Simulation summary

Formula & Method & Shortest film–substrate distance [Å] & Interface dipole potential step ΔV [eV] \\
\hline
rhombohedral PtTe(0001)/rhombohedral YOF(0001) junction & r2SCAN+rVV10 & 3.40 & -0.21 \\
P63/mmc Ta4AlC3(0001) on R-3m B6P(01-12) & r2SCAN+rVV10 & 2.35 & 0.53 \\
hexagonal Pm(0001)/perovskite LaLuO$_{3}$(111) junction & r2SCAN+rVV10 & 2.26 & 2.42 \\
I41/amd Sn(100) on C2/m Ga2O3(100) & r2SCAN+rVV10 & 3.01 & -0.10 \\